When U₄Os₇Si₆ (Im-3m) is calculated with r²SCAN, the V/N is 16 Å³/atom.

When rhombohedral AgBiSe2 (R-3m) is calculated with GGA-PBE, the ρ_calc is 7.80 g/cm³, the energy relative to competing phases is 15 meV per atom and the cohesion energy is 2.84 eV per atom. In the lab, AgBiSe2 (P-3m1) shows a density of 7.95 g/cm³ (300 K, X-ray density).

We ran GGA-PBE on Cs₄BaEuTe₄ (I222) and found that its V/N is 57 Å³/atom.

When K2RuO4 (Pnma) is calculated with r²SCAN+rVV10, the V/N is 17 Å³/atom.

When Ni₆Ga₂B (Fm-3m) is calculated with GGA-PBE, the theoretical band-gap energy is 0.0 eV.

We ran r²SCAN+U on MnScO₃ (Pnma) and found that its theoretical minimum vertical gap between the valence and conduction bands is 0.24 eV.

When ThGe₂O₆ (C2/m) is calculated with r²SCAN, the formation energy per atom is -2.6 eV per atom.

We ran r²SCAN on AuSbTe (C2/c) and found that its net spin moment is 0.0 μB per atom.

When Tl₃OsO₅ (Pmma) (transition: Néel) is calculated with r²SCAN fit to orders, mean field, the T_N^MF (total-energy mapping) is 83 K.

When WMo2C3 (P-62m) is calculated with r²SCAN, the bulk modulus is 377 GPa.

We ran r²SCAN on CeCoGe₂ (Cmcm) and found that its V/N is 19 Å³/atom.

When Li₅Fe₃O₈ (P1) is calculated with r²SCAN+U, the formation energy per atom is -1.9 eV per atom.

We ran r²SCAN+rVV10 on tetragonal RbCrF3 perovskite (I4/mcm) and found that its ρ_calc is 4.33 g/cm³ and its cohesion energy is 4.37 eV per atom.

When LaTiOsO₆ (P4₂/m) (transition: Néel) is calculated with r²SCAN fit to orders, the Weiss constant from a fit to ordered spin states is -1005 K, the magnon bandwidth from energy mapping is 137 meV and the magnon velocity v_m by energy-mapping analysis is 80.6 km s⁻¹.

We ran GGA-PBE on rhombohedral MoB₂ and found that its ρ_calc is 7.09 g/cm³, its energy relative to competing phases is -57 meV per atom, its cohesion energy is 6.72 eV per atom and its DOS(E_F) is 0.33 per eV per atom. Experiment gives it a density of 7.12 g/cm³ (rhomb). Experiment gives MoB2 (phase not stated) a cohesive energy of 446.1 kcal/mol, or 6.448 eV per atom (derived from formation enthalpy at 298 K).

We ran r²SCAN+rVV10 on CsPaO₃ (Pm-3m) and found that its formation energy per atom is -3.4 eV per atom.

We ran r²SCAN on RbCrCl3 (C2/c) and found that its largest atom-resolved magnetic moment is 3.38 μB, its μ_0M is 0.00 T and its ferromagnetic stabilization energy relative to the lowest competing magnetic order is -44 meV per magnetic atom.

We ran r²SCAN on ScNiAs (P6₃/mmc) (no spin) and found that its bulk modulus is 126 GPa.

When Tl₃PS₄ (P-1) (no spin) is calculated with r²SCAN+rVV10, the ρ_calc is 6.23 g/cm³ and the cohesion energy is 3.36 eV per atom. Experiment gives Tl3PS4 (K3PS4 type, Pnma) a density of 6.04 g/cm³ (X-ray density, X-ray diffraction).

We ran r²SCAN on Ta2W2Re3Ni2 (I4/mmm) and found that its V/N is 15 Å³/atom.

When Li₂SiF₆ (P312) is calculated with r²SCAN, the r2SCAN-calculated ε_inf is 1.90.

When YNiPt₄ (R3m) is calculated with r²SCAN, the largest atom-resolved magnetic moment is 0.89 μB, the μ_0M is 0.00 T, the unsigned degree of spin polarisation at E_F is 0.0 % and the ferromagnetic stabilization energy relative to the lowest competing magnetic order is -67 meV per magnetic atom.

When RbNbBr6 (F-43m) is calculated with HSEsol, the net spin moment is 0.0 μB per atom.

When Mg(OH)Cl (P2₁/m) is calculated with vdW-DF3-opt2, the theoretical ΔE (lowest direct gap − fundamental gap, free-standing 1L) is 0.00 eV, the monolayer ionization potential is 6.68 eV, the work function difference ΔΦ between the two faces of a free-standing layer is 0.00 eV, the theoretical ΔE_g (free-standing 1L − bulk) is -0.39 eV and the 2D magnetization M_2D of a freestanding layer is 0 μB per nm².